Simulation summary

Compound	Symmetry	Case	Method	Remark	Average outward relaxation of the first-neighbor shell around the defect [Å]	Maximum host-atom displacement [Å]
trigonal Cu2InAlSe4	P-3m1, no. 164	neutral indium monovacancy, simulation box of 32 atoms	GGA-PBE	-	-0.002	0.627
orthorhombic WMoS4	Pmma, no. 51	neutral sulfur monovacancy (next to 1 Mo and 2 W), simulation box of 24 atoms	r2SCAN+D3(BJ)	-	-0.034	0.045
monoclinic Mg2Ga3AlO8	Cm, no. 8	neutral magnesium-on-gallium antisite defect (4-fold site), simulation box of 28 atoms	GGA-PBE	-	0.074	0.095
Ga2CS	R3m	neutral Ga vacancy (3-fold site), 28-atom cell	GGA-PBEsol	-	0.303	0.303
monoclinic HfZr2TiN4	P2/m, no. 10	neutral titanium-on-hafnium antisite defect, simulation box of 32 atoms	r²SCAN	-	-0.019	0.047
rhombohedral LiGdSe2	R-3m, no. 166	neutral gadolinium-on-lithium antisite defect, simulation box of 28 atoms	GGA-PBEsol	-	0.024	0.096
trigonal Al2NP	P3m1, no. 156	neutral phosphorus monovacancy, simulation box of 36 atoms	GGA-PBEsol	-	-0.204	0.324
tetragonal SrPtGe3	I4mm, no. 107	neutral platinum monovacancy, simulation box of 25 atoms	GGA-PBEsol	-	-0.110	0.141
Ni3Sn	Pmmn	neutral Ni vacancy (site 2 of 2), 32-atom cell	GGA-PBEsol	-	-0.007	0.067
TaWMo2N4	P3m1	neutral Ta vacancy, 32-atom cell	GGA-PBEsol	-	0.010	0.088
rhombohedral In3GaPAs3	R3m, no. 160	neutral arsenic-on-gallium antisite defect, simulation box of 32 atoms	GGA-PBEsol	-	0.072	0.134
tetragonal Sc3GaN4	P4/mmm, no. 123	neutral nitrogen monovacancy (next to 4 Ga and 2 Sc), simulation box of 32 atoms	r²SCAN	-	0.039	0.535
indium arsenide	-	neutral indium monovacancy, simulation box of 32 atoms	GGA-PBEsol	-	-0.409	0.409
monoclinic Pt3TeSe5	Cm, no. 8	neutral platinum monovacancy (next to 6 Se), simulation box of 27 atoms	PBE+D3(BJ)	doubtful: the cell, or its vacuum, may be too small for this result	0.118	0.363
trigonal In3GaAl2As6	P3m1, no. 156	neutral gallium-on-arsenic antisite defect (site 2 of 6), simulation box of 36 atoms	r²SCAN	-	0.001	0.166
monoclinic InGa4Sb5	Cm, no. 8	neutral antimony monovacancy (site 2 of 5), simulation box of 30 atoms	GGA-PBE	-	-0.157	0.625
orthorhombic MnNiF4	Cmmm, no. 65	neutral fluorine monovacancy (next to 2 Mn and 1 Ni), simulation box of 24 atoms	GGA-PBEsol	-	-0.156	0.323
trigonal GeSSe	P-3m1, no. 164	neutral sulfur monovacancy, simulation box of 54 atoms	r2SCAN+D3(BJ)	-	0.270	0.272
hexagonal SiGe	P63mc, no. 186	neutral germanium monovacancy (site 2 of 2), simulation box of 32 atoms	r²SCAN	-	-0.133	0.173
monoclinic Y3GaAlN5	Cm, no. 8	neutral yttrium monovacancy (site 1 of 3), simulation box of 30 atoms	GGA-PBEsol	-	0.146	0.211
monoclinic In2Al2P3Bi	Pm, no. 6	neutral bismuth-on-indium antisite defect (next to 1 Bi and 3 P), simulation box of 32 atoms	r²SCAN	-	0.191	0.251
orthorhombic BaThBr6	Pmma, no. 51	neutral bromine monovacancy (7-fold site), simulation box of 32 atoms	rVV10	-	-0.013	0.461
LaZnSbO	P4/nmm	neutral Sb vacancy, 32-atom cell	r²SCAN	-	-0.336	0.337
orthorhombic ScGaN2	Imma, no. 74	neutral gallium monovacancy (site 1 of 2), simulation box of 32 atoms	r²SCAN	-	0.105	0.258